We ran r2SCAN on In2Rh3Ti (P4/mmm) and found that its electronic DOS in a window of about ±0.4 eV centered on the Fermi energy is 0.509 states/eV per atom, its Voigt–Reuss–Hill shear modulus is 64.40 GPa, its VRH Young's modulus is 172.3 GPa, its C11 is 270.3 GPa, its C12 is 114.0 GPa and its C13 is 154.9 GPa.
We ran HSE06 on a neutral N vacancy (next to 1 Ga and 3 In) in In4GaAlN6 (R3) (24-atom cell) and found that its calculated widest band gap in the vicinity of the Fermi level is 1.715 eV and its calculated energy of the lowest unoccupied state relative to the highest occupied state is 0.000 eV.
We ran PBEsol on PtCaP (P213) and found that its ν (Hill average) is 0.352, its longitudinal sound speed in the polycrystalline material is 4.393 km/s, its transverse sound velocity vt of the polycrystalline aggregate is 2.100 km/s and its Debye temperature (elastic) is 260.2 K.
When ZnBeTe2(010) (Pmc21) (14.3 Å film) is calculated with r2SCAN, the E_surf is 0.35 J/m^2.
When a sheet of CrMnSe4 (P2/m) (2 layers) is calculated with optPBE-vdW, the electronic DOS in a window of about ±0.2 eV centered on the Fermi energy is 0.392 states/eV per atom, the spin polarisation near the Fermi level is 71.17 % and the highest spin moment of any atom is 3.011 μB.
When Ta2TiSi2 (P4/mbm) is calculated with PBEsol, the lowest optical phonon frequency at Γ (imaginary shown as negative) is 99.07 cm-1.
When PbSnSi8Ge8C2 (P1) is calculated with PBE0, the volume per atom is 20.1 Å^3/atom.
We ran HSE06 on CaKRbH4(100) (I4mm) (6.6 Å film) and found that its calculated minimum direct band gap is 3.965 eV.
When SnPtRhSc(100) (I-4m2) (8.4 Å film) is calculated with PET-MAD-S 1.6 (machine-learned potential), the E_surf is 1.35 J/m^2.
When GaTi2C MAX phase is calculated with HSE12, the electronic DOS in a window of about ±0.4 eV centered on the Fermi energy is 0.230 states/eV per atom.
When Ag substituting for Mg (site 1 of 4) in Mg9In2Sn (P4/mmm) (1 in 36) is calculated with HSE06, the electronic DOS in a window of about ±0.4 eV centered on the Fermi energy is 0.350 states/eV per atom.
We ran HSE06 on Ta2Ge(100) (Pnma) (10.2 Å film) and found that its electronic DOS in a window of about ±0.2 eV centered on the Fermi energy is 0.398 states/eV per atom.
When ZnAg3Y4(110) (P4/mmm) (12.6 Å film) is calculated with HISS, the workfunction is 3.41 eV.
When L12 InNi3(311) (6.7 Å film) is calculated with PBEsol, the E_surf is 1.93 J/m^2.
When Hf substituting for Sc (Hf_Sc) (next to 2 Cu and 10 Ga) in Ga9Cu2Sc3 (C2/m) (1 in 6) is calculated with vdW-DF2, the electronic DOS in a window of about ±0.4 eV centered on the Fermi energy is 0.347 states/eV per atom.
We ran LDA on a two-dimensional (2D) nanosheet of Mo3WSe4Te4 (Cm) (2 layers) (remark: doubtful) and found that its VBM depth below vacuum is 5.74 eV.
We ran r2SCAN+rVV10 on Al3CuTi2 (P3m1) and found that its electronic DOS in a window of about ±0.4 eV centered on the Fermi energy is 0.659 states/eV per atom.
We ran r2SCAN+SOC on Se substituting for As (Se_As) (site 1 of 2) in In8N3As5 (I-4m2) (1 in 10) and found that its electronic DOS in a window of about ±0.4 eV centered on the Fermi energy is 0.097 states/eV per atom.
When the (001) surface of ZrTi2Nb6 (C2/m) (14.0 Å film) is calculated with r2SCAN+SOC, the workfunction is 4.48 eV.
When CdBaOS(11-20) (P63mc) (10.4 Å film) is calculated with PBEsol+D3, the VBM depth below vacuum is 4.23 eV.
We ran HSE06 on the neutral Zr vacancy (V_Zr) (3-fold site) in GaZr4C3 (P63/mmc) (48-atom cell) and found that its electronic DOS in a window of about ±0.4 eV centered on the Fermi energy is 0.199 states/eV per atom.
We ran PBEsol on AgAu3Pd3(0001) (P63/m) (11.7 Å film) and found that its workfunction is 5.37 eV.
We ran r2SCAN on Ni2MoSi3(11-20) (R3m) (3.7 Å film) and found that its ⟨dNN⟩ is 2.256 Å, its extent of the slab's atomic coordinates along the surface normal is 2.356 Å and its shortest interatomic distance is 2.206 Å.
When the (100) surface of CaFeO2Cl (C2/m) (9.4 Å film) is calculated with PBEsol (remark: not the ground state), the magnetic moment per atom is 0.80 μB/atom.
When Ni3Co2RuTa2 (Amm2) is calculated with r2SCAN, the magnetic moment per atom is 0.22 μB/atom.
We ran HISS on Zn substituting for Ge (Zn_Ge) in Ti2Hf2GeSi7 (C2) (1 in 4) and found that its electronic DOS in a window of about ±0.4 eV centered on the Fermi energy is 0.280 states/eV per atom.
When IrPd3Ni4Si8 (Cm) is calculated with AM05, the electronic DOS in a window of about ±0.4 eV centered on the Fermi energy is 0.301 states/eV per atom.
When the neutral H interstitial (H_i) in Zn3HgCd2Se6 (P3m1) (36-atom cell, from the pure elements) is calculated with r2SCAN (remark: doubtful), the formation energy is 2.10 eV.
We ran PBEsol on Sn substituting for In (Sn_In) (next to 3 Cu, 3 In and 8 Ni) in In4Cu3Ni5 (P3m1) (1 in 12) and found that its substitution energy is -0.18 eV.
When the neutral Fe vacancy (V_Fe) in alpha-FeSO4 (36-atom cell, from the pure elements) is calculated with N12 (remark: doubtful: it includes the strain energy of another functional's geometry), the formation energy is 0.85 eV.
When Pd8PtAs2 (P-1) is calculated with r2SCAN+D3(BJ)-ATM, the electronic DOS in a window of about ±0.4 eV centered on the Fermi energy is 0.642 states/eV per atom.
When the (001) surface of MnP-type NiSi (Pnma) (11.0 Å film) is calculated with LDA, the electronic DOS in a window of about ±0.2 eV centered on the Fermi energy is 0.375 states/eV per atom.